{"formula": "CeTe4Br6", "sg": "C2/m", "xc": "r2SCAN+rVV10", "electron effective mass at 3° from the c axis [mₑ]": 6.6, "electron effective mass at 3° from the normal to the bc plane [mₑ]": 49}
{"formula": "CuCs₅O₂Se", "sg": "P4/mmm", "xc": "r2SCAN+rVV10", "me* (∥ ab) [mₑ]": 0.99, "me*[001] [mₑ]": 0.49}
{"formula": "Rb₂BO₃", "sg": "P6₃/mmc", "xc": "DFT-r2SCAN", "me* (∥ ab) [mₑ]": 7.0, "me*[001] [mₑ]": 20}
{"formula": "ZnNa₄TeO₆", "sg": "C2", "xc": "DFT-r2SCAN", "electron effective mass at 5° from the normal to the bc plane [mₑ]": 0.40, "electron effective mass me* along the b direction [mₑ]": 0.41, "electron effective mass at 5° from the c axis [mₑ]": 0.44}
{"formula": "InTaTe₂O₈", "sg": "Pca2₁", "xc": "DFT-r2SCAN", "electron effective mass along a [mₑ]": 0.78, "me*[001] [mₑ]": 0.85, "electron effective mass me* along the b direction [mₑ]": 1.1}
{"formula": "PaTlCl₅", "sg": "C2/c", "xc": "r2SCAN+rVV10", "electron effective mass at 2° from the c axis [mₑ]": 11}
{"formula": "indium sulfoiodide", "sg": "Pmmn", "xc": "r2SCAN+rVV10", "electron effective mass along a [mₑ]": 0.27, "electron effective mass me* along the b direction [mₑ]": 0.62, "me*[001] [mₑ]": 3.5}
{"formula": "Ba₄TlSbO₈", "sg": "Cmmm", "xc": "DFT-r2SCAN", "electron effective mass me* along the b direction [mₑ]": 0.42, "me*[001] [mₑ]": 0.51, "electron effective mass along a [mₑ]": 0.53}
{"formula": "C₂₃H₄₅N₃O₃", "sg": "P1", "xc": "r2SCAN+rVV10", "electron effective mass along a direction 3° from [110] [mₑ]": 1.4, "electron effective mass along a direction 2° from [11̄0] [mₑ]": 4.6}
{"formula": "C₅H₉N₂O₈Tm", "sg": "C222₁", "xc": "r2SCAN+rVV10", "me*[001] [mₑ]": 2.8, "electron effective mass along a [mₑ]": 8.0, "electron effective mass me* along the b direction [mₑ]": 36}
{"formula": "Na3Np3GeS8", "sg": "R-3m", "xc": "DFT-r2SCAN", "me* (∥ ab) [mₑ]": 3.2, "me*[001] [mₑ]": 34}
{"formula": "nickel manganite", "sg": "P1", "xc": "r2SCAN+U", "electron effective mass along a direction 8° from [110] [mₑ]": 1.1, "electron effective mass along a direction 5° from [11̄0] [mₑ]": 1.4, "me* at 8° from the ab-plane normal [mₑ]": 5.5}
{"formula": "CaBaRb₂Cl₆", "sg": "P2₁/c", "xc": "r2SCAN+rVV10", "electron effective mass at 10° from the c axis [mₑ]": 0.45, "electron effective mass perpendicular to that direction [mₑ]": 0.43}
{"formula": "TcMnBaO₆", "sg": "P312", "xc": "r2SCAN+U", "me* (∥ ab) [mₑ]": 3.8, "me*[001] [mₑ]": 18}
{"formula": "AlGaCu₂Te₄", "sg": "I4̄2m", "xc": "r2SCAN+rVV10", "me* (∥ ab) [mₑ]": 0.19, "me*[001] [mₑ]": 0.28}
{"formula": "PuOBr2", "sg": "Immm", "xc": "r2SCAN+rVV10", "electron effective mass along a [mₑ]": 1.3, "electron effective mass me* along the b direction [mₑ]": 12}